When the junction between GaAs0.6875Sb0.3125 and Al0.1875Ga0.8125As0.625Sb0.375, (001) orientation, at the in-plane lattice constant of AlAs0.875Sb0.125 is calculated with HSE06+SOC, the electron barrier from the first layer into the second is 0.186 eV, the hole barrier from the first layer into the second is 0.00967 eV, the calculated first layer's gap is 0.862 eV and the calculated second layer's gap is 1.06 eV.
When the junction between AlP0.9375Sb0.0625 and Al0.5625Ga0.4375As0.6875P0.3125, (001) orientation, at the in-plane lattice constant of GaP is calculated with HSE06+SOC, the electron barrier from the first layer into the second is 0.361 eV, the hole barrier from the first layer into the second is -0.377 eV, the calculated first layer's gap is 1.74 eV and the calculated second layer's gap is 1.73 eV.
We ran HSE06+SOC on the junction between In0.125Ga0.875As0.25Sb0.75 and In0.0625Al0.6875Ga0.25As0.1875Sb0.8125, (001) orientation, at the in-plane lattice constant of InAs and found that its electron barrier from the first layer into the second is 0.766 eV, its hole barrier from the first layer into the second is 0.326 eV, its calculated first layer's gap is 0.344 eV and its calculated second layer's gap is 1.44 eV.
We ran HSE06+SOC on the junction between GaP0.375Sb0.625 and GaAs0.5625Sb0.4375, (001) orientation, at the in-plane lattice constant of GaAs and found that its electron barrier from the first layer into the second is -0.107 eV, its hole barrier from the first layer into the second is 0.0539 eV, its calculated first layer's gap is 0.919 eV and its calculated second layer's gap is 0.866 eV.
We ran HSE06+SOC on Si0.03125Ge0.96875/Zn0.1875Cd0.8125S on Ge(110) (remark: this method failed a lab check: barrier for electrons) and found that its electron barrier from the first layer into the second is -0.402 eV.
We ran HSE06+SOC on the junction between Hg0.625Cd0.375Te and MgSe0.25Te0.75, (001) orientation, at the in-plane lattice constant of CdTe and found that its electron barrier from the first layer into the second is 1.55 eV, its hole barrier from the first layer into the second is 0.929 eV, its calculated first layer's gap is 0.210 eV and its calculated second layer's gap is 2.69 eV.
When the junction between β-Ga2O3 and β-Al0.75In0.25GaO3, (010) orientation, at the in-plane lattice constant of β-Ga2O3 is calculated with a dielectric-dependent hybrid+SOC, the electron barrier from the first layer into the second is 0.518 eV, the calculated first layer's gap is 5.04 eV and the calculated second layer's gap is 5.54 eV.
We ran HSE06+SOC on In0.5Ga0.5As0.9375Sb0.0625/Al0.5Ga0.5As0.25Sb0.75 on InP(001) and found that its electron barrier from the first layer into the second is 0.960 eV, its hole barrier from the first layer into the second is -0.337 eV, its calculated first layer's gap is 0.562 eV and its calculated second layer's gap is 1.19 eV.
We ran HSE06+SOC on the junction between Si and Ge0.96875Sn0.03125, (001) orientation, at the in-plane lattice constant of Si0.955Ge0.045 and found that its electron barrier from the first layer into the second is 0.406 eV, its hole barrier from the first layer into the second is -1.11 eV, its calculated first layer's gap is 1.09 eV and its calculated second layer's gap is 0.393 eV.
When the junction between Al0.3125Ga0.6875As and In0.25Al0.75P, (001) orientation, at the in-plane lattice constant of GaAs is calculated with HSE06+SOC, the electron barrier from the first layer into the second is -0.337 eV, the hole barrier from the first layer into the second is 0.668 eV, the calculated first layer's gap is 1.72 eV and the calculated second layer's gap is 2.05 eV.
When the junction between In0.75Al0.25As and AlAs0.375Sb0.625, (001) orientation, at the in-plane lattice constant of In0.75Al0.25As is calculated with HSE06+SOC, the electron barrier from the first layer into the second is 0.813 eV, the hole barrier from the first layer into the second is -0.180 eV, the calculated first layer's gap is 0.851 eV and the calculated second layer's gap is 1.48 eV.
When In0.5625Ga0.4375As/In0.25Al0.75As0.5Sb0.5 on In0.625Al0.375As(001) is calculated with HSE06+SOC, the electron barrier from the first layer into the second is 1.06 eV, the hole barrier from the first layer into the second is -0.0817 eV, the calculated first layer's gap is 0.540 eV and the calculated second layer's gap is 1.52 eV.
We ran HSE06+SOC on In0.6875Ga0.3125As0.75P0.25/In0.9375Ga0.0625P on InP(001) and found that its electron barrier from the first layer into the second is 0.291 eV, its hole barrier from the first layer into the second is 0.351 eV, its calculated first layer's gap is 0.723 eV and its calculated second layer's gap is 1.36 eV.
When the junction between PbTiO3 and NaTa0.5Sb0.5O3, (001) orientation, at the in-plane lattice constant of CaTiO3 is calculated with a dielectric-dependent hybrid+SOC (remark: this method failed a lab check: barrier for electrons), the electron barrier from the first layer into the second is 1.26 eV.
When the junction between GaAs0.9375P0.0625 and AlAs, (001) orientation, at the in-plane lattice constant of GaAs is calculated with HSE06+SOC, the electron barrier from the first layer into the second is 0.0507 eV, the hole barrier from the first layer into the second is 0.566 eV, the calculated first layer's gap is 1.35 eV and the calculated second layer's gap is 1.97 eV.